r2SCAN+SOC gives In2 K1 Na1 Si2 (space group P4mm) an E_f of -0.03 eV atom⁻¹.
AM05 predicts that Al1 Cu1 Sn1 Te4 (space group I-4) has an E_f of -0.16 eV atom⁻¹.